First-principles data

Tm-doped monoclinic Hf0.5Zr0.5O2 (P21/c) with Tm on 18.8% of cation sites and charge-compensating vacancies on 4.69% of O sites, fully relaxed Hf13Zr13Tm6O61 supercell, one special quasi-random structure by r2SCAN (remark: not checked against measurements) => mean optical permittivity 4.48
aqueous cleavage of the Si-Cl bond of Si(OSiH3)(OH)2-Cl (a cluster model of SiO2 with leftover Cl) by acid hydrolysis with H3O⁺, 3 additional explicit H₂O, etchant at 1 mol L⁻¹, associative reaction path by DLPNO-CCSD(T)/CBS//B3LYP-D4 plus ωB97M-V/SMD solvation (remark: this method missed its lab check; probably too high, as the hydronium must stay beside the bond) => Gibbs energy of the reactant complex relative to the separated reactants (25 °C) 33.4 kJ/mol, Gibbs energy of the first transition state relative to the separated reactants (Si-O forms, 25 °C) 66.1 kJ/mol, Gibbs energy of the intermediate relative to the separated reactants (adduct, 25 °C) 63.1 kJ/mol, Gibbs energy of the second transition state relative to the separated reactants (Si-Cl breaks and H transfer, 25 °C) 72.0 kJ/mol, Gibbs energy of the product complex relative to the separated reactants (25 °C) 37.8 kJ/mol
Ni(cyclo[C(CHCH3)CHCHCHCH])(EtCp) adsorbed on Al/Ni-terminated NiAl(110) by rev-vdW-DF2 => shortest bond from adsorbate Ni to surface Al 2.45 Å, shortest bond from adsorbate Ni to surface Ni 2.51 Å, shortest bond from adsorbate C to surface Ni 2.06 Å, shortest bond from adsorbate C to surface Al 2.05 Å, longest C-C bond length within the adsorbate 1.53 Å, longest Ni-C bond length within the adsorbate 2.29 Å
4H-silicon carbide, Sc dopant on a Si site next to a H interstitial defect, 4H polytype, charge -2, Cs symmetry, local vibrational mode: the highest of 3, mainly a stretch of Sc-H by RPBE at r2SCAN's lattice => harmonic wavenumber (96-site cell, one k-point) 1644 cm-1
the reaction CH3CH2CH2* → CH3CH2CH* + H* on Ru(10-15) by harmonic transition-state theory on rev-vdW-DF2 (remark: this method missed its lab check on barriers) => log10 of the forward rate constant in s⁻¹ (200 °C) 8.5, log10 of the forward rate constant in s⁻¹ (300 °C) 9.3, log10 of the forward rate constant in s⁻¹ (400 °C) 9.9, log10 of the backward rate constant in s⁻¹ (300 °C, per site at unit coverages) 6.8
the gas-phase dissociative ionization e⁻ + HiPr-fmd → (CH3)2CHNCHNH⁺ (rearranged) + iPr + 2 e⁻, parent molecule: N,N'-diisopropylformamidine by ωB97M-V//ωB97X-D3(BJ) => thermochemical threshold energy at 0 K 9.21 eV
molecular O2 trapped interstitially in an amorphous In/Ga/Zn oxide, In:Ga:Zn = 5:1:3, void-adjacent site where it sits as triplet O2 in charge state 0, neither O bonded to a metal by HISS (remark: a learned potential made the glass; not checked against measurements, and a related check on crystals missed; one site in one model) => transition level below conduction band (0/-1) 0.85 eV
a-TiO2 (4.1 OH/nm²), HfCl4 adsorbed on a full inhibitor layer of trimethoxy(propyl)silane (bound by Si(nPr)(OMe)3 + H* → SiC5H13O2* + CH4O; 2.0 per nm²), in-plane cell area 1.46 nm², pressure of the gas 10 Pa by transition-state theory on HSE06-D3(BJ)//r2SCAN+rVV10 (remark: not checked against measurements; it binds more strongly between the inhibitors; one patch of a glass that a learned potential made; with estimated vibrations) => log10 of the equilibrium fractional coverage by the intact molecule, ignoring reactions (250 °C) -0.9
an extra Ru atom in amorphous In2O3, mean over cells' lowest sites by r2SCAN+rVV10 on r2SCAN geometries (remark: not checked against measurements; a learned potential made the glass; charge or spin leaves the guest in some cells; an electronic state is unsure; a charge between them is left out, as it didn't stay on the guest; inside a band) => transition level above valence band (+4/0) 1.26 eV
alpha-Al2O3 (space group R-3c), As on O's site, charge 0, spin 1/2, about C2 symmetry, nucleus: O with 4 Al at 1.88 to 1.98 Å, 2.77 Å from the atom with the most spin, mean of 2 alike by HSE06 => isotropic ¹⁷O hyperfine coupling a -52.3 MHz, axial ¹⁷O hyperfine coupling b (A∥ = a + 2b) -9.18 MHz, quadrupole coupling eQVzz/h of ¹⁷O 2.04 MHz, field-gradient asymmetry η 0.53, net spin on the atom (in its Voronoi cell) 0.069 electrons, net s spin on the atom (in its PAW sphere) 0.006 electrons
rutile tin dioxide (space group P4_2/mnm, tetragonal), Sn monovacancy next to a H interstitial defect, charge -3, C1 but nearly Cs symmetry, local vibrational mode: the highest of 3 found about its light atoms, mainly a stretch of O-H by HSE06 at r2SCAN's lattice (remark: further local modes may be missing) => harmonic wavenumber 3587 cm-1
an isolated pair of neutral Al and Ag atoms, lowest electronic state found, classical scattering by the repulsive part of the potential, by centre-of-mass energy by scalar-relativistic r2SCAN (remark: not checked against measurements) => momentum-transfer cross section (at 100 eV) 3.65 Å², momentum-transfer cross section (at 300 eV) 2.25 Å², momentum-transfer cross section (at 1000 eV) 1.12 Å², momentum-transfer cross section (at 3000 eV) 0.536 Å²
bare Si(100), with buckled dimers (p(2×2)), band of the C-H stretch of CH3 bonded to N (one mode per cell) at the reacting site after the step Hf(NEtMe)4 → Hf(NEtMe)3* + NEtMe*, 1.2 nm² cell by PBEsol (remark: the product may have lower forms) => harmonic wavenumber 2925 cm-1
hydroxylated (-111) face of monoclinic-phase HfO2 with singly coordinated OH at 2.3 nm⁻² and bridging OH at 2.3 nm⁻², band of the skeletal bend at C bonded to C and two O (mixed with the skeletal bend at Hf bonded to seven O; symmetric C-F stretch of CF bonded to C and two F; the higher in wavenumber of 2 such; one mode per cell) at the reacting site after the step OH* + CF3COOH → O2CCF3* + H2O, simulation cell of 1.3 nm² by r2SCAN+rVV10 (remark: not checked against measurements; the product may have lower forms) => infrared intensity (per cell, field normal to the surface) 16 km/mol
Ru(cyclo[CCHCHCHCH])* → Ru* + cyclo[CCHCHCHCH]* on Al-terminated RuAl(100) by optB88-vdW//rev-vdW-DF2 (remark: this method puts whole depositions too far uphill) => reaction energy (each species adsorbed separately) 0.71 eV
glassy Y2Si2O7, reaction Y-O + H2O → Y-OH + H-O of one molecule with one Y-O bond, attack at the Y of one YO7 unit, on a typical 2.19 Å bond whose leaving O is linked to 1 Si and 2 Y at 108° and 141° to it by PBE0-D3(BJ) on r2SCAN+rVV10 geometries (remark: not checked against measurements; a learned potential made the glass; other bonds change too; the search is unsure in glasses with a metal) => energy of the molecule beside the bond before it reacts (relative to the free gas and the empty glass) 0.32 eV